| Crystal | Space group | System | experimental value | Method | Remark | Result |
|---|---|---|---|---|---|---|
| VS2 | - | sheet, +3% uniaxial strain in its plane, at right angles to a shortest lattice vector | - | DFT (LDA) | - | workfunction 5.68 eV |
| HgZn$_{3}$S$_{4}$ | Pm | +3% isotropic strain within the (010) plane | - | HSE06@PBE | - | calculated electronic band gap 1.83 eV |
| GaAlNP | R3m | - | - | DFT (r2SCAN) | - | a 3.467 Å; cell length c 17.45 Å; calculated density 3.886 g/cm³; avg. NN distance r$_{NN}$ 2.063 Å; distance from nitrogen to the closest atom in its first coordination shell 1.980 Å; maximum first-shell bond length around nitrogen 2.059 Å |
| WAsBr | - | two-dimensional crystal, biaxially strained in plane by +2% | - | rev-vdW-DF2 | doubtful | CBM depth below vacuum 4.98 eV |
| In$_{3}$GaTe$_{2}$Se$_{2}$ | P3m1 | under uniaxial strain of +2% in the [1$\bar{1}$00] direction | - | HSE06@PBE | - | calculated direct gap E$_{g}$,dir 0.665 eV |
| β-sodium disulfide | - | - | - | PBE+D3(BJ) | - | calculated direct gap E$_{g}$,dir 1.260 eV |
| CuFeRh$_{2}$F$_{12}$ | P$\bar{1}$ | - | - | HSEsol | - | net magnetization 0.44 Bohr magnetons per atom |
| 4H-silicon carbide | - | +2% isotropic strain within the (0001) plane | unstrained SiC (3C, F-43m): smallest direct gap 6.0 eV (298 K) | DFT (LDA) | - | calculated direct gap E$_{g}$,dir 3.334 eV |